Calculated properties

* a free-standing (001) film of 6 cation layers cut from monoclinic (P21/c) Hf0.5Zr0.5O2, Hf and Zr in alternate planes, 2×1 cell, bare, doped with 2 Ga for Hf and 1 O vacancy per 53 Å² cell, dopants in the outermost cation layer at the face with the lower vacuum level before doping: LDA on r²SCAN+rVV10 geometries (remark: not checked against measurements) Ga incorporation energy per Ga (β-Ga<sub>2</sub>O<sub>3</sub> in, monoclinic HfO<sub>2</sub> out) -0.198 eV per Ga, doping-induced change in the vacuum-level step (face with the higher undoped vacuum level minus face with the lower) -0.46 eV
* 6-cation-layer unsupported (101) slab of anatase TiO<sub>2</sub> (space group I41/amd), 2×1 cell, bare, doped with 2 Ga for Ti and 1 O vacancy per 39 Å² cell, dopants in the middle layers: one-shot HSE06 on r²SCAN+rVV10 orbitals and geometries (remark: not checked against measurements) solution energy (taking up β-Ga2O3 and giving off rutile TiO2) 0.867 eV per Ga
* Pca2_1 ZrO<sub>2</sub> (001) slab in vacuum (6 cation layers), polar axis c, 1×2 cell, with 2 × (OH⁻ added on the positive face and H⁺ added on the negative face), doped with 2 Ga for Zr and 1 O vacancy per 53 Å² cell, dopants in the outermost cation layer at the polarization's negative face: r²SCAN on r²SCAN+rVV10 geometries (remark: not checked against measurements) Ga incorporation energy per Ga (β-Ga<sub>2</sub>O<sub>3</sub> in, monoclinic ZrO<sub>2</sub> out) 0.024 eV per Ga